Computed values

Q: What does rev-vdW-DF2 give for the band of the O-H stretch of weakly hydrogen-bonded OH bonded to Si (the higher in wavenumber of 2 such; one mode per cell) at the reacting site after the step O-SiMe3* + BCl3 → O-BCl2* + SiMe3Cl (earlier: SiMe3(NMe2) binds at O-H and loses NMe2 as HNMe2) on Q³ α-cristobalite SiO₂(101) surface (4.9 SiOH nm⁻²) (1.6 nm² cell) (remark: not checked against measurements; the product may have lower forms)?
A: The infrared intensity (per cell, field normal to the surface) is 43 km/mol.